{"compound": "amorphous SiO2 with 4.1 OH per nm²", "system": "reaction [C2H2N3]* + Mo(CO)6 → [C2H2N3]Mo(CO)5* + CO at a full inhibitor layer of 1,2,4-triazole (bound by triazole + OH* → C2H2N3* + H2O; 3.4 per nm²), 1.45 nm² cell, gas at 10 Pa", "method": "transition-state theory on rev-vdW-DF2//r2SCAN+rVV10", "remark": "not checked against measurements; one patch of a glass that a learned potential made; the slab has a lower form; with estimated vibrations", "Arrhenius activation energy for desorption of the gaseous product at 250 °C [eV]": 0.08, "base-10 logarithm of the product desorption rate constant in s⁻¹ at 250 °C": 12.7}
{"compound": "borophosphosilicate glass with three B and two P to 14 Si (modelled as Si28B6P4O75)", "system": "reaction P=O + NH3 → P(NH2)-OH of one molecule with one P=O bond, at one 1.45 Å bond picked as typical, with the attacked P bonded to O at 1.45, O at 1.56, O at 1.56 and O at 1.58 Å, and the double bond's O to 1 P", "method": "rev-vdW-DF2 on r2SCAN+rVV10 geometries", "remark": "barely checked against measurements; the glass is a bond-switching model; probably about 0.2 eV too low, to judge by coupled cluster on molecules", "energy of the transition state with respect to the separated reactants (free molecule and glass) [eV]": 1.45}
{"compound": "isolated neutral Cr–In atom pair", "system": "lowest state found, E_int/Vnn, with Vnn the nuclear repulsion energy", "method": "scalar-relativistic r2SCAN", "remark": "not checked against measurements", "screening function of the repulsive pair potential at 2 Å": 0.000230, "screening function of the repulsive pair potential at 2.2 Å": 3.84e-05, "screening function of the repulsive pair potential at 2.4 Å": -6.77e-05, "screening function of the repulsive pair potential at 2.6 Å": -0.000138}
{"compound": "freestanding WS2 monolayer with adsorbed SiCl4", "system": "molecularly adsorbed at 0.72 per nm²", "method": "RPA@PBEsol//r2SCAN+rVV10", "remark": "not checked against measurements", "adsorption energy, negative when adsorption is favourable [eV]": -0.34}
{"compound": "the gas-phase reaction IrBr → Ir + Br", "method": "CCSD(T)//PBE0-D3(BJ)", "remark": "not checked against measurements; spin-orbit coupling is treated only roughly", "bond-breaking enthalpy at 298 K [kJ/mol]": 275.5}
{"compound": "Si-site-doped SiGe (F-43m) with 7.3×10²⁰ P atoms per cm³ (3.12% of that sublattice)", "system": "ordered-alloy model without spin-orbit coupling, periodic arrangement of neutral dopant atoms, undoped bulk r2SCAN cell dimensions", "method": "LAK on r2SCAN geometries", "remark": "not checked against measurements", "EF − E_CBM of the pure host at equal electron concentration with a homogeneous compensating background charge [eV]": 0.226}
{"compound": "anatase TiO2", "space_group": "I41/amd", "system": "N on O's site next to interstitial H, in its lowest form at each charge", "method": "DD-r2SCAN", "remark": "not checked against measurements", "Ω_rel at q = 0 [Å³]": 2.4, "biaxial strain coefficient of the formation energy, (001) plane, tensile strain positive, charge state q = 0 [meV/%]": -38, "strain sensitivity of the defect formation energy under [100] uniaxial tensile stress, signed minimum over orientations (q = 0) [meV/%]": -35, "rate of change of the formation energy with uniaxial-stress tensile strain along [100], q = 0, highest value over orientations [meV/%]": 4}
{"compound": "(011) head-to-tail 90° domain wall in ferroelectric orthorhombic Hf0.75Zr0.25O2 (Pca21)", "system": "a twin that exchanges b and c, by the operation (a,c,b), cations ordered with one Zr in each 12-atom cell", "method": "PBEsol", "remark": "not checked against measurements", "σDW [mJ/m²]": 316.7, "DW motion barrier for a uniform one-step displacement of the whole wall, O confined to its cation tetrahedron [mJ/m²]": 15.8, "difference in polarization between the two sides of the wall, O staying in its cation tetrahedron [μC cm⁻²]": 77.1}
{"compound": "amorphous Al2O3 with 7.2 OH per nm²", "system": "N atom (bonded to 2 H and C, and to Al of the surface) of intact adsorbed MeNH2, coverage 0.90 per nm²", "method": "r2SCAN ΔSCF on r2SCAN+rVV10 geometries", "remark": "not checked against measurements; one small patch, and a learned potential made the glass; the surface is metastable, as it has a lower form", "core-level N 1s binding-energy shift (relative to N bonded to 2 H and C in gaseous MeNH2) [eV]": 1.11, "initial-state part of the N 1s shift (relative to N bonded to 2 H and C in gaseous MeNH2) [eV]": 2.31, "final-state (screening) part of the N 1s shift (relative to N bonded to 2 H and C in gaseous MeNH2) [eV]": -1.20}
{"compound": "Sc_Al–O_N complex at the 180° domain wall lying in the (10-10) plane of wurtzite AlN", "system": "zigzag IDB* with a defect of charge +1 per 93 Å² of wall, located at (0.333, 0.667, 0) and (0.667, 0.333, 0) in non-polar parent coordinates", "method": "r2SCAN+rVV10", "shortest O bond length in the preferred domain [Å]": 1.90, "Bader charge of O in its preferred domain [e]": -1.72}
{"compound": "GaN", "system": "pair made of a vacancy on the Ga sublattice and a B atom occupying a Ga lattice site, total magnetization (μB): 1 for q = +2, 0 for q = +1, metastable minimum for q = +1", "method": "DD-r2SCAN", "remark": "the same atoms are lower as another defect; the spin is unsure; may be a broken-symmetry spin state; such values missed their lab check", "classical (Franck-Condon) emission energy for radiative electron capture at charge +2 [eV]": 2.17, "Franck-Condon photoionization energy for electron release from charge +1 [eV]": 3.51, "vertical emission energy for radiative capture of a hole by the defect in charge state +1 [eV]": 0.18, "vertical optical ionization energy, hole to the valence band, initial charge state +2 [eV]": 1.52}
{"compound": "bare amorphous InGaZnO4", "system": "Zn atom (bonded to 2 C, and to O and Zn of the surface) of intact adsorbed ZnMe2, coverage 0.86 per nm²", "method": "r2SCAN ΔSCF on r2SCAN+rVV10 geometries", "remark": "its lab check passed, but had no case like this; one small patch, and a learned potential made the glass; its calibration, in a metal, may not carry over; at best metastable, as a reacted form is lower", "Zn 2p3/2 core ionization energy (relative to the vacuum level of the surface with no adsorbate, calibrated using one experimental peak) [eV]": 1028.05}
{"compound": "Al3Sc", "space_group": "Pm-3m, no. 221", "system": "vacancy-assisted Ni migration, Al-substitutional, in a pair with V_Al, rich limits at Δμi = 0 or zero vacancy formation energy, whichever is reached first, without other compounds", "method": "r2SCAN", "remark": "this method missed its lab check; diffusion in real samples may be far faster", "Q with thermal equilibrium vacancies (Al-rich limit) [eV]": 2.82, "Q with thermal equilibrium vacancies (Sc-rich limit) [eV]": 2.17}
{"compound": "gas-phase ligand exchange NiCp2 + AlCl3 → NiCpCl + AlCpCl2", "method": "ωB97X-D3(BJ)", "length of the reacting Ni–C bond in the first reactant [Å]": 2.19, "first-reactant Mayer bond order for the Ni–C bond that undergoes reaction": 1.87, "Hirshfeld partial charge on the Ni atom of the first reactant [e]": 0.23, "reacting Al-Cl bond distance in reactant 2 [Å]": 2.07, "Mayer bond order of the second reactant's reacting aluminum–chlorine bond": 1.27, "q(Al) (Hirshfeld, second reactant) [e]": 0.54}
{"compound": "reaction Ru(EtCp)2(g) + Al(CH3)3(g) → RuAl(s) + 17/7 cyclo[C(CHCH3)CHCHCHCH](g) + 53/14 H2(g)", "method": "ωB97M(2) with measured sublimation enthalpies and rev-vdW-DF2's formation energy of the solid", "remark": "the same calculation in ωB97M-V missed its lab check", "heat of reaction at 298 K (ΔH) [eV]": 3.56}
{"compound": "H2O on hydroxylated h-La2O3(0001) (10.0 OH/nm²)", "system": "molecularly adsorbed at 0.83 per nm²", "method": "HSE06-D3//r2SCAN+rVV10", "remark": "not checked against measurements; one of several forms of this termination; the surface is metastable, as it has a lower form", "adsorption energy, negative when adsorption is favourable [eV]": -0.91}
{"compound": "amorphous Al2O3 on amorphous SiO2", "system": "O vacancy with added H (charge +3; 1.9 Å into the amorphous Al2O3 from the interface; nearest its centre are H at 0.0 Å, O at 1.0 Å and O at 1.9 Å) in a stack", "method": "PBEsol on HSE06 geometries", "remark": "atoms' shifts narrowly missed their lab check; one small model of the interface; includes a wider rearrangement of the stack; atoms move off their sites; the passivant doesn't stay bonded at the defect", "defect-induced chemical shift of the oxygen 1s binding energy (initial state, one atom, higher-valued of 2 environments at 3.4 Å from the defect centre) [eV]": 1.19, "initial-state contribution to the defect-induced Al 2p binding-energy shift of an atom 3.4 Å from the defect's center [eV]": 0.25, "initial-state ΔBE(O 1s) due to the defect (single atom, lower ΔBE of 2 site types 3.5 Å from defect center) [eV]": 0.99, "defect-induced chemical shift of the oxygen 1s binding energy (initial state, one atom, higher-valued of 2 environments at 3.5 Å from the defect centre) [eV]": 2.94}
{"compound": "antipolar orthorhombic ZrO2 (space group Pbca) in which lanthanum and titanium substitute for 6.25% and 3.12% of the cations, respectively, and 1.56% of the oxygen sites are left empty to compensate", "system": "relaxed lattice parameters and positions (zero stress), one Zr29La2TiO63 SQS, no configurational averaging", "method": "r2SCAN+rVV10", "remark": "not checked against measurements", "minimum pseudocubic lattice parameter [Å]": 5.054, "intermediate pseudocubic lattice constant [Å]": 5.120, "largest of the three pseudocubic cell lengths [Å]": 5.276}
{"compound": "ZrBe2", "space_group": "P6/mmm, no. 191", "system": "cell and coordinates from the r²SCAN meta-GGA", "method": "r2SCAN + Boltzmann transport with a constant mean free path", "remark": "not checked against measurements; the lattice has imaginary phonons at 295 K in one or more functionals", "transverse orbital magnetoresistance Δρ/ρ at Bλ = 100 T nm (averaged over three axes) [%]": 0.28, "transverse orbital magnetoresistance Δρ/ρ at Bλ = 1000 T nm (averaged over three axes) [%]": 12, "orbital magnetoresistance with field parallel to current (average of three axes, B times mean free path = 100 T nm) [%]": 0.10, "orbital magnetoresistance with field parallel to current (average of three axes, B times mean free path = 1000 T nm) [%]": 4.3}
{"compound": "electron-induced fragmentation of a free Se(OH) molecule into a singly charged selenium cation, neutral OH and 2 outgoing electrons", "method": "B2GP-PLYP-D3(BJ)//ωB97X-D3(BJ)", "remark": "not checked against measurements", "thermochemical threshold at 0 K [eV]": 12.39}
{"compound": "one Fe atom on free-standing graphene with a divacancy whose 4 rim atoms each carry one H", "system": "at the transition state for passing through", "method": "r2SCAN+rVV10", "perpendicular distance from the mid-plane of the sheet [Å]": 0.87, "Bader charge of Fe [e]": 0.78, "Hirshfeld moment on Fe [μ_B]": 2.21, "total magnetic moment [μ_B]": 2, "minimum Fe–H distance [Å]": 1.72, "minimum Fe–C distance [Å]": 1.93}
{"compound": "N dangling bond bonded to three Ga, close to the interface of Si3N4 on polar GaN faces", "system": "1.0 Å into the GaN from interface 2, the N face, (000-1), of GaN against Si3N4, total charge +1, reaction: N-H + H on an anion → bare N + H2", "method": "HISS", "remark": "one path at one site in one model; the bonds that change differ from those named; the end was held apart, and is no minimum; the H2 is bound to the site; the path dips below its start; a lower spin state wasn't relaxed; not checked against measurements", "reaction energy, ΔE [eV]": 5.05}
{"compound": "gas-phase ion-pair formation e⁻ + SiMe2(vinyl) → SiMe(vinyl)⁺ + CH3⁻ + e⁻", "method": "B2GP-PLYP-D3(BJ)//ωB97X-D3(BJ)", "remark": "not checked against measurements", "thermochemical threshold at 0 K [eV]": 10.24}
{"compound": "gas-phase reaction MoCl3(OiPr)2 → MoCl2(OiPr)2 + Cl", "method": "a collision-limit estimate on ωB97M(2)//PBE0-D3(BJ)", "remark": "not checked against measurements", "log₁₀ of the upper-bound high-pressure-limit rate coefficient in s⁻¹ at 200 °C": -13.8, "log₁₀ of the upper-bound high-pressure-limit rate coefficient in s⁻¹ at 300 °C": -8.4, "log₁₀ of the upper-bound high-pressure-limit rate coefficient in s⁻¹ at 400 °C": -4.6}